Calculated properties

According to a mean-field microkinetic model on RPBE//rev-vdW-DF2 (worse than guessing on published processes), ruthenium thermal ALD on Ru(0001), metal precursor [RuCl₂(CO)₃]2, co-reactant H₂O (doses: 10 Pa for 2 s then 100 Pa for 10 s, with 5 s purges) (remark: this model missed its lab check; the model has no sink for the precursor's carbon, so any that stays limits growth; no sign that the precursor is stable; near this end, a gap in growth may be false, as a full layer can jam in the model) has a top of the ALD temperature window over a 50 to 400 °C sweep of 275 °C.
According to a mean-field microkinetic model on r2SCAN+rVV10//rev-vdW-DF2 (worse than guessing on published processes), thermal ALD of Ni onto the Ni(111) surface, NiCp(NO) pulse then N₂O pulse (doses: 10 Pa for 2 s then 100 Pa for 10 s, with 5 s purges) (remark: this model missed its lab check; the model has no sink for the precursor's carbon, so any that stays limits growth; no sign that the precursor is stable) has a top of the ALD temperature window over a 50 to 400 °C sweep of 400 °C.